When a surface Ru atom (bonded to 9 Ru, and to Ru of the adsorbate; level with the adsorbate-free surface's top heavy atom) beside intact adsorbed RuCp2 on pristine Ru(0001) (adsorption density 0.99 nm⁻²) is calculated with r2SCAN ΔSCF on r2SCAN+rVV10 geometries (remark: its lab check passed, but had no case like this; partly dissociated, with a bond stretched by over 18%; at best metastable, as a reacted form is lower), the Ru 3d5/2 core-level binding energy relative to EF (calibrated against one experimental peak) is 279.62 eV, the Ru 3d5/2 binding energy shift relative to the substrate peak is -0.37 eV, the Ru 3d5/2 BE shift from the substrate line (initial-state part only) is -0.29 eV and the Ru 3d5/2 XPS shift due to final-state effects, measured from the substrate's own peak is -0.08 eV.

We ran RPBE ΔSCF on r2SCAN+rVV10 geometries on a surface Ru atom (bonded to 6 Al and 4 Ru, and to 3 C of the adsorbate; 0.2 Å above the adsorbate-free surface's top heavy atom) beside reacted MgCp2 (split into C5H5Mg (on Al and Ru) and C5H5 (on Ru)) on bare RuAl(110) surface (adsorption density 1.00 nm⁻²) (remark: its lab check passed, but had no case like this; its calibration, in a metal, may not carry over; other products may be lower) and found that its Ru 3d5/2 core-level binding energy relative to EF (calibrated against one experimental peak) is 279.32 eV.